Computed values

| formula | system | method | remark | reactive adsorption energy relative to the gas-phase molecule (negative = exothermic) [eV] |
|---|---|---|---|---|
| Ru(EtCp)2 adsorbed on bare RuAl(110) | coverage 1.00 per nm², reacted: split into RuC14H17 (on Al and Ru) and H (on Ru), 2 Ru-C and 1 C-H bonds opened | vdW-DF2 | the same calculation in r2SCAN+rVV10 missed its lab check; other products may be lower | 0.11 |